- AlC2KO6 [No. 148], at T = 300 K: DFT (r2SCAN) median group speed of heat-carrying modes in the direction of best heat conduction 2.9 km s⁻¹, median τph (heat carriers, highest-κ direction) 4.6 ps
- S4Sn3 [No. 12], at T = 300 K: r2SCAN+rVV10 median phonon group velocity (heat-carrying modes, minimum-κ direction) 1.0 km s⁻¹, κ-weighted median phonon lifetime for transport along the least conductive direction 7.2 ps